corundum (aluminum oxide), (C_Al + V_O) complex, μ_tot(q = +1) = 0 μB, μ_tot(q = 0) = 1 μB, q = 0 in a metastable atomic configuration
functional: DD-r2SCAN + one-dimensional multiphonon theory with HSE06 coupling
remark: one charge is never the lowest (negative U); from an extrapolated curve; other routes probably dominate; depends on where the coupling is taken; such values missed their lab check badly, and real capture can be far faster
direct MPE electron capture cross section at 300 K (initial charge +1): 3.2e-22 cm²

wurtzite ZnO [P63mc], Os on Zn's site, net spin 1 μB at charge +3 and 0 μB at charge +2
functional: r2SCAN + one-dimensional multiphonon theory with HSE06 coupling
remark: the carrier changes its orbital on the way; from an extrapolated curve; other routes probably dominate; depends on where the coupling is taken; such values missed their lab check badly, and real capture can be far faster
direct MPE electron capture cross section at 300 K (initial charge +3): 2.2e-15 cm²

silicon (Si), (Pt_Si + Te_Si) complex, M_tot = 1 μ_B at q = +1, M_tot = 0 μ_B at q = 0
functional: r2SCAN + one-dimensional multiphonon theory with HSE06 coupling
remark: the spin is unsure; from an extrapolated curve; other routes probably dominate; such values missed their lab check badly, and real capture can be far faster
direct MPE electron capture cross section at 300 K (initial charge +1): 2.5e-15 cm²
direct non-radiative multiphonon capture cross-section for holes at 300 K, defect initially in charge state 0: 4e-16 cm²

rutile TiO2 [P42/mnm], Ir on Ti's site, net spin 2 μB at charge +1 and 1 μB at charge 0
functional: HSE06 + one-dimensional multiphonon theory
remark: depends on the cell's size; other routes probably dominate; depends on where the coupling is taken; such values missed their lab check badly, and real capture can be far faster
direct MPE electron capture cross section at 300 K (initial charge +1): 2.6e-21 cm²
direct MPE electron capture cross section at 150 K (initial charge +1): 1.1e-21 cm²
direct MPE electron capture cross section at 450 K (initial charge +1): 8.3e-21 cm²
electron trapping coefficient at 300 K via direct multiphonon emission, trap charge state +1 prior to capture: 3.3e-14 cm³/s
activation energy of the electron capture cross-section near 300 K, charge state +1: 0.06 eV

gallium(III) nitride (GaN), (Mg_Ga + V_Ga) complex, μ_tot(q = 0) = 0 μB, μ_tot(q = -1) = 1 μB, q = -1 in a metastable atomic configuration
functional: DD-r2SCAN + one-dimensional multiphonon theory with HSE06 coupling
remark: a lower electronic state was found; other routes probably dominate; such values missed their lab check badly, and real capture can be far faster
direct non-radiative multiphonon capture cross-section for holes at 300 K, defect initially in charge state -1: 6.4e-19 cm²

disilicon dinitride oxide (Si₂N₂O) [Cmc2₁, #36], Cr_Si, M_tot = 1 μ_B at q = +1, M_tot = 2 μ_B at q = 0
functional: r2SCAN + one-dimensional multiphonon theory with HSE06 coupling
remark: such values missed their lab check badly, and real capture can be far faster
direct non-radiative multiphonon capture cross-section for holes at 300 K, defect initially in charge state 0: 1.9e-16 cm²

beta-silicon nitride, (V_N + Hᵢ) complex, 3-coordinate N site, mean N–Si bond length 1.73 Å, spin-only moments 1 μB (charge +1) and 0 μB (charge 0), charge 0 in a higher-lying local minimum
functional: r2SCAN + one-dimensional multiphonon theory with HSE06 coupling
remark: one charge is never the lowest (negative U); a lower electronic state was found; from an extrapolated curve; other routes probably dominate; such values missed their lab check badly, and real capture can be far faster
direct MPE electron capture cross section at 300 K (initial charge +1): 1.3e-23 cm²

IGZO (InGaZnO₄) [P2/m, #10], (Si_Ga + V_In) complex, ordered cation arrangement, at the In site with 6 O nearest neighbours, mean distance 2.19 Å, net magnetization 2 μB in charge state +2 and 1 μB in charge state +1
functional: HISS + one-dimensional multiphonon theory with HSE06 coupling
remark: the same atoms are lower as another defect; such values missed their lab check badly, and real capture can be far faster
direct non-radiative multiphonon capture cross-section for holes at 300 K, defect initially in charge state +1: 1.6e-18 cm²

4H-SiC [P63mc], Ge on Si's site next to a vacancy of Si, on the quasi-cubic site of Si and the quasi-cubic site of Si, net spin 2 μB at charge -2 and 1 μB at charge -3
functional: HISS + one-dimensional multiphonon theory with HSE06 coupling
remark: the spin is unsure; the pair isn't bound at some charges; from an extrapolated curve; such values missed their lab check badly, and real capture can be far faster
direct MPE electron capture cross section at 300 K (initial charge -2): 7.5e-21 cm²

indium(III) phosphide (InP), In_P, M_tot = 2 μ_B at q = +2, M_tot = 3 μ_B at q = +1
functional: DD-r2SCAN + one-dimensional multiphonon theory with HSE06 coupling
remark: the spin is unsure; such values missed their lab check badly, and real capture can be far faster
direct non-radiative multiphonon capture cross-section for holes at 300 K, defect initially in charge state +1: 4.6e-15 cm²

gallium(III) arsenide (GaAs), Asᵢ, μ_tot(q = +1) = 0 μB, μ_tot(q = 0) = 1 μB, q = +1 in a metastable atomic configuration
functional: DD-r2SCAN + one-dimensional multiphonon theory with HSE06 coupling
remark: such values missed their lab check badly, and real capture can be far faster
direct non-radiative multiphonon capture cross-section for holes at 300 K, defect initially in charge state 0: 3.7e-17 cm²

wurtzite AlN [P63mc], vacancy of Al next to a vacancy of N, net spin 1 μB at charge -1 and 0 μB at charge -2
functional: HISS + one-dimensional multiphonon theory with HSE06 coupling
remark: a lower electronic state was found; from an extrapolated curve; other routes probably dominate; such values missed their lab check badly, and real capture can be far faster
direct non-radiative multiphonon capture cross-section for holes at 300 K, defect initially in charge state -2: 1.7e-20 cm²

rutile stannic oxide, Ga_Sn, M_tot = 1 μ_B at q = 0, M_tot = 0 μ_B at q = -1
functional: HSE06 + one-dimensional multiphonon theory
remark: the carrier changes its orbital on the way; other routes probably dominate; such values missed their lab check badly, and real capture can be far faster
direct MPE electron capture cross section at 300 K (initial charge 0): 1.5e-21 cm²
direct MPE electron capture cross section at 150 K (initial charge 0): 4.2e-22 cm²
direct MPE electron capture cross section at 450 K (initial charge 0): 3.7e-21 cm²
electron trapping coefficient at 300 K via direct multiphonon emission, trap charge state 0 prior to capture: 3.7e-14 cm³/s
activation energy of the electron capture cross-section near 300 K, charge state 0: 0.06 eV

monoclinic ZrO2 [P21/c], interstitial N, net spin 0 μB at charge +1 and 1 μB at charge 0, in a metastable form at charge +1
functional: HSE06 + one-dimensional multiphonon theory
remark: a lower electronic state was found; one charge is never the lowest (negative U); the carrier changes its orbital on the way; one vibration describes it poorly; from an extrapolated curve; other routes probably dominate; such values missed their lab check badly, and real capture can be far faster
direct MPE electron capture cross section at 300 K (initial charge +1): 8.1e-22 cm²
direct MPE electron capture cross section at 450 K (initial charge +1): 2.2e-20 cm²
electron trapping coefficient at 300 K via direct multiphonon emission, trap charge state +1 prior to capture: 5.4e-15 cm³/s
activation energy of the electron capture cross-section near 300 K, charge state +1: 0.24 eV

hexagonal boron nitride, V_N, M_tot = 0 μ_B at q = +1, M_tot = 1 μ_B at q = 0
functional: r2SCAN + one-dimensional multiphonon theory with HSE06 coupling
remark: other routes probably dominate; such values missed their lab check badly, and real capture can be far faster
direct non-radiative multiphonon capture cross-section for holes at 300 K, defect initially in charge state 0: 7.8e-22 cm²

zinc-blende CdTe [F-43m], vacancy of Cd, net spin 1 μB at charge -1 and 0 μB at charge -2
functional: HISS + one-dimensional multiphonon theory with HSE06 coupling
remark: one charge is never the lowest (negative U); from an extrapolated curve; near or past the s-wave limit, so it only shows fast capture; such values missed their lab check badly, and real capture can be far faster
direct non-radiative multiphonon capture cross-section for holes at 300 K, defect initially in charge state -2: 3.9e-14 cm²

beta-gallium(III) oxide, (Ca_Ga + V_O) complex, mean bond lengths 2.00 Å to the 6 O neighbours of the Ga site and 1.87 Å to the 3 Ga neighbours of the O site, net magnetization 1 μB at charge 0 and 0 μB at charge -1, metastable configuration of charge 0
functional: HSE06 + one-dimensional multiphonon theory
remark: one charge is never the lowest (negative U); the host also self-traps holes; other routes probably dominate; such values missed their lab check badly, and real capture can be far faster
direct non-radiative multiphonon capture cross-section for holes at 300 K, defect initially in charge state -1: 1.5e-16 cm²
direct non-radiative multiphonon capture cross-section for holes at 150 K, defect initially in charge state -1: 1e-16 cm²
direct non-radiative multiphonon capture cross-section for holes at 450 K, defect initially in charge state -1: 2.8e-16 cm²
direct multiphonon rate coefficient for hole capture at T = 300 K into the defect with initial charge q = -1: 9.2e-10 cm³/s
local Arrhenius activation energy of the cross-section for capturing a hole at charge -1, near 300 K: 0.03 eV

quartz (silicon dioxide) [P3₂21, #154], (F_O + Hᵢ) complex, M_tot = 1 μ_B at q = -1, M_tot = 0 μ_B at q = -2
functional: HISS + one-dimensional multiphonon theory with HSE06 coupling
remark: it has rearranged away from the named sites; one charge is never the lowest (negative U); the pair isn't bound at some charges; one vibration describes it poorly; the repulsion is overstated; such values missed their lab check badly, and real capture can be far faster
direct MPE electron capture cross section at 300 K (initial charge -1): 9e-19 cm²

copper(I) oxide (Cu₂O) [Pn-3m, #224], Mg_Cu, M_tot = 0 μ_B at q = +1, M_tot = 1 μ_B at q = 0
functional: r2SCAN + one-dimensional multiphonon theory with HSE06 coupling
remark: it has rearranged away from the named sites; depends on the cell's size; other routes probably dominate; such values missed their lab check badly, and real capture can be far faster
direct non-radiative multiphonon capture cross-section for holes at 300 K, defect initially in charge state 0: 2.9e-21 cm²

C [Fd-3m], Be on C's site next to a vacancy of C, net spin 1 μB at charge +1 and 0 μB at charge 0
functional: HISS + one-dimensional multiphonon theory with HSE06 coupling
remark: such values missed their lab check badly, and real capture can be far faster
direct non-radiative multiphonon capture cross-section for holes at 300 K, defect initially in charge state 0: 9.8e-17 cm²